Computed values

Formula; Theory; Remark; Theoretical E_g,ins [eV]
amorphous SrO on GaP; dielectric-dependent PBE0; "a learned potential made the glass; this method failed its lab check"; 4.125
a-Y2O3/InGaAs2 insulator-semiconductor interface; dielectric-dependent PBE0; "a learned potential made the glass; this method failed its lab check"; 5.464
a-Nb2O5/InSb insulator-semiconductor interface; dielectric-dependent PBE0; "a learned potential made the glass; this method failed its lab check"; 5.268
a-ScO0.91N0.39/SiGe insulator-semiconductor interface; dielectric-dependent PBE0; "a learned potential made the glass; this method failed its lab check"; 3.968
amorphous La2Si2O7 on 3C-SiC; dielectric-dependent PBE0; "a learned potential made the glass; this method failed its lab check"; 6.755
amorphous TiZrO4 on 4H-SiC; dielectric-dependent PBE0; a learned potential made the glass; 5.036
a-GaLuO3/4H-SiC insulator-semiconductor interface; dielectric-dependent PBE0; a learned potential made the glass; 5.224
a-Be0.6Nb0.4O1.6/GaN insulator-semiconductor interface; dielectric-dependent PBE0; a learned potential made the glass; 5.888
amorphous P0.9Hf0.1O2.45 on GaN; dielectric-dependent PBE0; a learned potential made the glass; 9.157
amorphous Sr0.8La0.2O0.8N0.2 on monolayer MoS2; dielectric-dependent PBE0; "a learned potential made the glass; this method failed its lab check"; 2.095
amorphous Al0.7Ga0.3O1.5 on GaN; dielectric-dependent PBE0; a learned potential made the glass; 6.209
amorphous Sr0.6La0.4O1.2 on InGaAs2; dielectric-dependent PBE0; "a learned potential made the glass; this method failed its lab check"; 4.452